Within HSE06, NaAl6Sb7Te8Cl24 [P1] is found to have a calculated band gap of 1.98 eV. Within HSE06, ordered In₂Se₀.₅S₂.₅ [Pmmn] is found to have a calculated band gap of 1.26 eV. CaAlGeH [P4/nmm] was studied in HSE06, where its calculated band gap equals 0.14 eV. As measured, WSe2 (2H) has a band gap of 1.2 eV (indirect, bulk, approximate). Within HSE06+D3, WSe₂ [R3m] is found to have a calculated band gap of 1.27 eV. Within HSE06, InSb₃S₆ [P2₁/m] is found to have a calculated band gap of 1.09 eV. Within r2SCANh, PbGa₂O₄ [Ama2] is found to have a calculated band gap of 4.74 eV. SrAu₂GeSe₄ [I222] was studied in HSE06, where its calculated band gap equals 1.44 eV. Within HSE06, Sr₂P₂Se₆ [P2₁/c] is found to have a calculated band gap of 3.18 eV.